Crystal & System & Functional & Remark & Effective coordination number of Ti & Largest displacement of Ti from its ideal site [Å] & Mean bond length of Zr [Å] & Shortest bond of Zr [Å] & Effective coordination number of Zr & Largest displacement of Zr from its ideal site [Å] \\
\hline
(110) BaTiO3/BaZrO3 perovskite SL & 3 and 1 cation planes in turn, stress-free, space group Pmm2 & r2SCAN+rVV10 & not checked against measurements & 5.1 & 0.21 & 2.089 & 2.059 & 6 & 0.06 \\